DFT results

| compound | space group | functional | result | measured |
|---|---|---|---|---|
| GaO₉V₃ | No. 15 | r²SCAN+U | electronic part of the relative permittivity (εel) 3.81; lowest optical phonon frequency 39 1/cm; highest zone-centre phonon wavenumber with the longitudinal-optical (LO) correction 1055 1/cm; greatest of the three principal refractive indices 1.98; largest principal value of Z*(V) 5.10 e | - |
| Li2MgGeTe4 | I-4 | DFT-HSE06 | electronic part of the relative permittivity (εel) 5.80; minimum optical phonon frequency at q = 0 46 1/cm; highest zone-centre phonon wavenumber with the longitudinal-optical (LO) correction 340 1/cm | - |
| Ca₃O₉W₂ | No. 167 | DFT-HSE06 | electronic part of the relative permittivity (εel) 4.23; minimum optical phonon frequency at q = 0 31 1/cm; highest zone-centre phonon wavenumber with the longitudinal-optical (LO) correction 916 1/cm | - |
| double perovskite Sr2AlTaO6 | Fm-3m | r²SCAN0 | electronic part of the relative permittivity (εel) 3.69; minimum optical phonon frequency at q = 0 65 1/cm; highest zone-centre phonon wavenumber with the longitudinal-optical (LO) correction 901 1/cm | - |
| langasite-type Ga₅La₃O₁₄Sn | - | r²SCANh | electronic part of the relative permittivity (εel) 3.63; minimum optical phonon frequency at q = 0 -21 1/cm; highest zone-centre phonon wavenumber with the longitudinal-optical (LO) correction 771 1/cm | - |
| α-O₅V₂ | No. 59 | DFT-r2SCAN | electronic part of the relative permittivity (εel) 5.01; lowest optical phonon frequency 66 1/cm; highest zone-centre phonon wavenumber with the longitudinal-optical (LO) correction 1109 1/cm; greatest of the three principal refractive indices 2.43; largest principal value of Z*(V) 6.62 e | electronic permittivity 4 |
| 2H delafossite AgAlO₂ | - | r²SCAN0 | electronic part of the relative permittivity (εel) 4.57; minimum optical phonon frequency at q = 0 42 1/cm; highest zone-centre phonon wavenumber with the longitudinal-optical (LO) correction 860 1/cm | - |
| Ba₂GeO₄ | No. 139 | r²SCAN0 | electronic part of the relative permittivity (εel) 3.74; minimum optical phonon frequency at q = 0 108 1/cm; highest zone-centre phonon wavenumber with the longitudinal-optical (LO) correction 670 1/cm | - |
| Gd4Mo4O11 | Pbam | PBEsol+U, on the structure from r²SCAN+U | electronic part of the relative permittivity (εel) 6.42 | - |
| MgO | No. 221 | PBE0 | electronic part of the relative permittivity (εel) 3.35; minimum optical phonon frequency at q = 0 122 1/cm; highest zone-centre phonon wavenumber with the longitudinal-optical (LO) correction 639 1/cm | MgO (Fm-3m): electronic permittivity 2.95 (square of refractive index) |
| Al₂O₆Sr₃ | No. 139 | DFT-HSE06 | electronic part of the relative permittivity (εel) 3.29; minimum optical phonon frequency at q = 0 99 1/cm; highest zone-centre phonon wavenumber with the longitudinal-optical (LO) correction 776 1/cm | - |
| Cd₃SSe₂ | No. 36 | DFT-r2SCAN | electronic part of the relative permittivity (εel) 6.05; minimum optical phonon frequency at q = 0 36 1/cm; highest zone-centre phonon wavenumber with the longitudinal-optical (LO) correction 285 1/cm; mean infrared-active phonon frequency 177 1/cm | - |
| MgTe₄Zn₃ | No. 121 | HSEsol | electronic part of the relative permittivity (εel) 6.76; minimum optical phonon frequency at q = 0 56 1/cm; highest zone-centre phonon wavenumber with the longitudinal-optical (LO) correction 277 1/cm | - |
| Cd₂MgS₃ | No. 36 | DFT-HSE06 | electronic part of the relative permittivity (εel) 4.57; minimum optical phonon frequency at q = 0 51 1/cm; highest zone-centre phonon wavenumber with the longitudinal-optical (LO) correction 377 1/cm | - |
| senarmontite (O₃Sb₂) | - | r²SCANh | electronic part of the relative permittivity (εel) 3.91; minimum optical phonon frequency at q = 0 65 1/cm; highest zone-centre phonon wavenumber with the longitudinal-optical (LO) correction 813 1/cm | - |
| In₃S₆Sc | No. 146 | DFT-r2SCAN | electronic part of the relative permittivity (εel) 7.75; lowest optical phonon frequency 72 1/cm; highest zone-centre phonon wavenumber with the longitudinal-optical (LO) correction 360 1/cm; greatest of the three principal refractive indices 2.79; average Born effective charge of In 3.88 e | - |